DFT results

Within r2SCAN+rVV10 with independent particles and HSE06's gap, tetragonal CsAuI3 perovskite (space group I4/mmm, No. 139) (remark: on HSE06's gap) is found to have a theoretical maximum solar cell efficiency for a film 30 nm thick of 17.5 % and an α(589 nm) of 27.00 per μm.